bilayer of a-Al2O3 on top of a-In3GaZn2O8, O vacancy with added H and F (charge +2; 1.5 Å into the amorphous Al2O3 from the interface; nearest its centre are F at 1.2 Å, Al at 1.4 Å and O at 1.7 Å) in a stack by PBEsol on HSE06 geometries (remark: atoms' shifts narrowly missed their lab check; one small model of the interface; includes a wider rearrangement of the stack) => defect-induced initial-state ΔE_B(Al 2p) for one atom at a distance of 1.4 Å from the defect center 0.58 eV, defect-induced initial-state ΔE_B(O 1s) for one atom at a distance of 1.7 Å from the defect center 0.57 eV, defect-induced initial-state ΔE_B(Al 2p) for one atom at a distance of 2.0 Å from the defect center 0.13 eV, defect-induced initial-state ΔE_B(O 1s) for one atom at a distance of 2.1 Å from the defect center 0.12 eV, defect-induced initial-state ΔE_B(O 1s) for one atom at a distance of 2.2 Å from the defect center 0.54 eV, defect-induced initial-state ΔE_B(O 1s) for one atom at a distance of 2.8 Å from the defect center 0.50 eV